Calculations on thiophene adsorbed on bare α-Al2O3(0001) (coverage 0.73 per nm², intact) with ωB97M-V//r²SCAN+rVV10 (remark: not checked against measurements) yield a ΔE_ads (negative means binding) of -1.11 eV.

With PBEsol, we obtain for NaCl-type MgO ((111) film at 0% biaxial strain, space group Fm-3m, pseudocubic axes a ≤ b ≤ c, single domain at 0 K and fixed strain) (remark: not checked against measurements; r2SCAN+rVV10 misses the rise in permittivity seen in real (Be,Mg)O films) an effective dielectric constant perpendicular to the film plane over a ±1 MV/cm field range of 10.1, an induced out-of-plane polarisation at a field of 1 MV/cm of 0.81 μC/cm2 and an electrostatic energy density stored at 1 MV/cm along the film normal of 0.40 J/cm³.

Calculations on Mo at the Σ5 (310)[001] symmetric tilt grain boundary in fcc Ir (substituting on the most open Ir site, one solute atom per 0.94 nm²) with r2SCAN (remark: this method missed its lab check) yield an impurity segregation energy with respect to the substitutional position in bulk Ir (negative = attractive) of 0.21 eV.

With HSE06 on r²SCAN geometries, we obtain for an O atom (neighbours Zn at 1.93 Å (which has 4 O), Zn at 2.00 Å (4 O), Zn at 2.07 Å (3 O), In at 2.10 Å (5 O); 2.45 Å from the defect) at an O vacancy holding one H (charge +1; as H on metal; the missing O was bonded to 3 In and 1 Zn; nearest metals Zn at 2.0 Å, In at 2.1 Å, In at 2.2 Å, In at 2.7 Å and Zn at 2.8 Å) in indium zinc oxide (amorphous, 1 In per 3 Zn) (remark: such values missed their lab check; a learned potential made the glass) a nuclear quadrupole coupling constant C_Q of ¹⁷O of 1.65 MHz and an EFG asymmetry parameter η of 0.69.

Calculations on the ligand transfer F* + AlCl(CH3)2 → CH3* + AlFCl(CH3), which hands CH3 to a top Si atom (originally bonded to 3 O and 1 F) on amorphous SiO2 with 4.1 F/nm² (1.45 nm² cell) with ωB97M-V//r²SCAN+rVV10 with a CCSD(T) cluster correction (remark: not checked against measurements; one patch of a glass that a learned potential made) yield an adsorption energy before reaction (negative if bound) of -0.77 eV, an overall reaction energy, separated reactants to separated products of -0.55 eV, a ΔE from separated reactants to adsorbed products, prior to desorption of -1.26 eV and a reaction energy of the product desorption step of 0.71 eV.

With r²SCAN-D4//ωB97X-D3(BJ), we obtain for the gas-phase electron-impact dissociative ionization ScS + e⁻ → Sc⁺ + S + 2e⁻ (remark: not checked against measurements; an electronic state is unsure) a 0 K thermochemical threshold energy of 11.46 eV.

With ωB97M-V/SMD//B3LYP-D4, we obtain for the aqueous cleavage of the Si-O bond of Si(OH)-O at a corner of the prism Si6O9, on the edge between its two triangles, whose other corners bear H (a cluster model of SiO2) by HF (3 further explicit waters, etchant at 1 mol/L, associative path) (remark: this method missed its lab check) an E_elec(RC) rel. to isolated reactants of -30.4 kJ mol⁻¹, an electronic energy of the first transition state (Si-F bond formation) relative to the separated reactants of -8.6 kJ mol⁻¹, an electronic energy ΔE of the first intermediate (an adduct) with the separated reactants as zero of -28.1 kJ mol⁻¹, an electronic energy of TS2 (2 H transfers) relative to the separated reactants of 0.4 kJ mol⁻¹, an electronic energy of the addition intermediate Int2 relative to the separated-reactant asymptote of -0.1 kJ mol⁻¹ and a TS3 electronic energy (Si-O bond breaks, vs. free reactants) of 0.1 kJ mol⁻¹.

With PBEsol (partly with r²SCAN force constants) + T-matrix and Boltzmann transport, we obtain for Mo replacing Si in 3C-CSi (charge +2, no free-carrier scattering, 1e20 defects/cm³) (remark: the same calculation in r2SCAN missed its lab check on dopants that give free carriers; the defect's scattering is probably a little low; may not be converged in the phonon mesh; from a small supercell, whose images affect the defect strongly) a lattice thermal conductivity at room temperature with defect scattering from force-constant changes only of 297 W/m·K.

With PBE0-D3(BJ)//ωB97X-D3(BJ), we obtain for bond scission in a free WOF4(AsH3) molecule to form WOF4 and AsH3 (remark: not checked against measurements) a BDE at 0 K of 0.36 eV.

With rev-vdW-DF2, we obtain for ClF3 on p(2×2)-O/Ru(0001), 0.25 ML O in hcp hollows (coverage 0.99 per nm², reacted: split into Cl (on Ru) and 3 × F (on Ru), 3 Cl-F bonds opened) (remark: not checked against measurements; other products may be lower) a reactive adsorption energy from the gas (negative if exothermic) of -8.84 eV.

With harmonic transition-state theory on optB88-vdW//rev-vdW-DF2, we obtain for loss of one I atom from adsorbed SiICH3 to the surface, forming SiCH3* and I*, on Si-terminated NbSi2(10-12) (remark: the same calculation in rev-vdW-DF2 missed its lab check on barriers) a log10(k_f/s⁻¹) at 200 °C of 12.6, a log10(k_f/s⁻¹) at 300 °C of 12.6, a log10(k_f/s⁻¹) at 400 °C of 12.7 and a base-10 logarithm of the per-site reverse rate constant in s⁻¹ at 300 °C and unit coverages of 4.6.

Calculations on a pair of neutral H and Sr atoms in vacuum (lowest electronic state found, head-on collision, by centre-of-mass energy) with scalar-relativistic CCSD(T) (remark: not checked against measurements) yield a minimum interatomic separation R_min in a collision at 3000 eV of 0.0933 Å.

Calculations on a top Hf atom (originally bonded to already come out onto the surface, 6.3 Å from its site, and has 6 F) carrying 1 CF3COO (the surface has 1 F fewer) on fluorinated monoclinic HfO2(-111), with 18.3 F per nm² (in a rebuilt form of the surface, 1.31 nm² cell) with r²SCAN+rVV10 (remark: the surface has many rebuilt forms, and lower ones may exist; the surface is metastable, as it has a lower form) yield an atoms-in-molecules (AIM) Bader charge of Hf of 2.86 e, a total Bader charge of the ligands of -0.73 e, an outward displacement of the Hf atom of -0.10 Å, a shortest Hf-surface bond distance, d_min of 2.10 Å and a remaining surface coordination of the Hf atom, ligands excluded of 3.

With ωB97X-D3(BJ), we obtain for the gas-phase reaction Si(CH3)3(N(CH3)2) + Si(OOH)(OSiH3)3 → Si(CH3)3(OOSi(OSiH3)3) + HN(CH3)2 (second reactant: a molecular model of a hydroperoxide; surface modeled: silica) a singlet TS entropy relative to isolated reactants (T = 298 K, p = 1 bar) of -242.9 J/(mol K) and a ΔZPVE from the separated reactants to the singlet TS of 14.1 kJ mol⁻¹.

With RPBE//r²SCAN+rVV10, we obtain for the reaction C5H14NSi* + H2O → SiMe3(NMe2) + OH* at a full inhibitor layer of (dimethylamino)trimethylsilane (bound by SiMe3(NMe2) → SiC5H14N* + ½ H2; 2.0 per nm²) on clean Mo(110) (1.54 nm² cell) (remark: r2SCAN+rVV10 missed its lab check on layers' densities and losses) an apparent barrier (transition state vs. separated reactants) of 0.72 eV, a ΔE_rxn (separated reactants → adsorbed products) of -0.19 eV, an overall reaction energy, separated reactants to separated products of -1.10 eV, an annealed-surface reaction energy, separated reactants to separated products of -1.49 eV and a byproduct desorption energy, E_des of -0.91 eV.

Calculations on [Fe(NH3)5(H2O)]²⁺ + NH3 ⇌ [Fe(NH3)6]²⁺ + H2O in water with r²SCAN-D4/SMD//B3LYP-D4 with 12 explicit outer waters (remark: the same calculation in ωB97M-V/SMD missed its lab check; the method's mean absolute error on like measurements is 1.9 log units) yield a log stability constant (log₁₀ K) at 25 °C of 2.9.